Calculated properties

the product complex of the gas-phase ligand exchange RhCl3 + Ga(CH3)3 → Rh(CH3)Cl2 + Ga(CH3)2Cl, singlet
functional: ωB97X-D3(BJ)
Hirshfeld partial charge summed over the first reactant's atoms: -0.26 e